When Cd1 S1 Se2 Te1 Zn3 [Cm] is calculated with r²SCANh, the CdZn3S3Te–CdZn3Se3Te mixing energy (Cm endmembers as reference) is 2.191 meV atom⁻¹.